First-principles data

DFT (PBE) gives half-Heusler HfNiSi a m$_e$* of 0.64 m_0.

DFT (PBEsol) predicts that Al8P7As (R3) has a m$_e$* of 0.18 m_0.

DFT (PBEsol) predicts that β-Si3N4 (P63/m) has a m$_e$* of 0.49 m_0. In the lab, Si3N4 (amorphous) shows an electron mass of 0.5 m_e (film, approximate value).

DFT (PBE) predicts that NaNbO$_3$ (#221) (remark: doubtful) has a m$_e$* of 0.40 m_0.

DFT (PBEsol) predicts that YScInN3 (P3m1) has a m$_e$* of 0.46 m_0.

SCAN predicts that an isolated sheet of Bi$_2$S$_3$ (under an in-plane biaxial strain of -2%) has a m$_e$* of 0.36 m_0.

DFT (PBE) gives HfZrSi$_2$O$_8$ (#21) (remark: doubtful) a m$_e$* of 1.21 m_0.

r2SCAN+rVV10 predicts that Sc2Ga2AlN5 (R3m) (on the lattice of Sc2In2AlN5) has a m$_e$* of 0.36 m_0.

LAK gives H12CrAs4Cl2I (C2/m) (remark: doubtful) a m$_e$* of 1.31 m_0.

DFT (PBE) gives SnSiGe$_2$O$_8$ (#2) ((001) plane strained biaxially by -0.5%) a m$_e$* of 0.24 m_0.

PBE+D3 predicts that NaI (Fm-3m) (-3% uniaxial strain along [111]) has a m$_e$* of 0.27 m_0.

DFT (PBEsol) predicts that lonsdaleite (C) (#194) (pressure: 4 GPa) has a m$_e$* of 0.37 m_0. Experiment gives C (diamond, Fd-3m) at ambient pressure an electron mass of 0.386 m_e (single crystal, conductivity, time-resolved cyclotron resonance).

DFT-LDA predicts that Ge$_2$SbBiS$_5$ (#156) has a m$_e$* of 0.22 m_0.

DFT (PBE) predicts that InTaO$_4$ (#36) has a m$_e$* of 0.49 m_0.

DFT (PBE) predicts that Ca$_4$SbB$_3$O$_{10}$ (#8) has a m$_e$* of 0.90 m_0.

DFT (PBEsol) gives Zn$_2$HfSnO$_6$ (#146) ((10$\bar{1}$0) plane strained biaxially by +1.6%) a m$_e$* of 0.28 m_0.

DFT (PBEsol) predicts that AlB$_4$N$_5$ (#160) ((10$\bar{1}$0) plane strained biaxially by -2%) has a m$_e$* of 0.47 m_0.

BLYP predicts that Ga2Al3Sb2As3 (Cm) has a m$_e$* of 0.03 m_0.

DFT (PBE) gives HfSiC2 (P3m1) a m$_e$* of 0.78 m_0.

DFT (PBEsol) gives SrCaSi (#62) ((001) plane strained biaxially by -1%) (remark: doubtful: the gap is so narrow that the bands may be inverted) a m$_e$* of 0.15 m_0.

DFT (PBEsol) gives Si3CO8 (C2) a m$_e$* of 0.52 m_0.

AM05 gives BaFCl (#129) (under biaxial strain of -1.5% in the (100) plane, other dimensions fixed) a m$_e$* of 0.59 m_0.

r2SCAN meta-GGA predicts that ordered Ga$_{0.5}$Al$_{1.5}$O$_3$ (#146) (under biaxial strain of +2.4% in the (0001) plane, other dimensions fixed) has a m$_e$* of 0.36 m_0.

DFT-LDA gives YAl$_2$N$_3$ (#36) a m$_e$* of 0.57 m_0.

DFT (PBE) predicts that InCu$_7$O$_4$ (#10) ((100) plane strained biaxially by -1.5%) has a m$_e$* of 0.23 m_0.

DFT-LDA gives Ba$_3$MgNb$_2$O$_9$ (#164) ([0001] axis strained by -3.6%, remaining dimensions unchanged) a m$_e$* of 0.66 m_0.

DFT (PBE) gives Cd$_3$HgZn$_2$Se$_6$ (#8) (lattice parameters set to Cd$_3$HgZn$_2$S$_6$ values) a m$_e$* of 0.07 m_0.

DFT (PBEsol) gives YInF$_6$ (#123) ((110) plane strained biaxially by -0.75%) a m$_e$* of 0.57 m_0.

DFT-LDA predicts that TiSiC$_2$ (#156) (remark: doubtful) has a m$_e$* of 0.75 m_0.

DFT (PBE) predicts that BaTiO$_3$ (#87) ((001) plane strained biaxially by +2%) (remark: doubtful) has a m$_e$* of 3.41 m_0. When BaTiO3 (P4mm) is measured, the electron mass is 6.5 m_e (n-type).

RPBE gives cubic PbTiO$_3$ (#221) (remark: doubtful) a m$_e$* of 0.71 m_0.

DFT (PBEsol) predicts that Ba$_3$HfZr$_2$O$_9$ (#65) has a m$_e$* of 0.47 m_0.